Computed values

1. Co2Ni2Cu (P-3m1): HSE06 (remark: doubtful: it includes the strain energy of another functional's geometry) formation energy -0.01 eV per atom
2. MgLu2Ge2 (P4/mbm, No. 127): HSE06 (remark: doubtful: it includes the strain energy of another functional's geometry) formation energy -0.80 eV per atom
3. BFN (Fm-3m, No. 225): GGA-PBEsol (remark: not the ground state) formation energy -2.58 eV per atom
4. BaPt2GeBi (P2_1/m, No. 11): MS-PBEl (remark: doubtful: it includes the strain energy of another functional's geometry) formation energy -0.71 eV per atom